Computed values

Task: estimate the r²SCAN result for B4NP2As in P3m1.
Answer: density 3.740 g/cm³, mean distance to the nearest neighbour 1.847 Å, lattice constant a 3.110 Å, lattice constant c 10.29 Å and mean distance from the B site to its first shell of neighbours 1.909 Å

Q: What does r²SCAN give for MgZrO3 in P4mm (on the lattice of MgTiO3) (remark: doubtful)?
A: The hole mass (harmonic mean over directions) is 1.346 m_e.